First-principles data

## an O vacancy near the interface of SiO2 on relaxed Si0.25Ge0.75(001), 0.0 Å into the amorphous SiO2 from interface 1
TASK results
remark: one site in one model; shallow levels aren't counted
stable charge from the valence band maximum to the conduction band minimum of Si$_{0.25}$Ge$_{0.75}$: 0.00 e